Simulation summary

## silicon, pair made of interstitial C and substitutional C, charge -1, spin 1/2, about C2v symmetry, nucleus: Si with 4 Si at 2.34 to 2.36 Å, 3.43 Å from the atom with the most spin, mean of 4 alike
DD-PBE0 on HSE06 geometries results
net spin on the atom (in its Voronoi cell): 0.028 electrons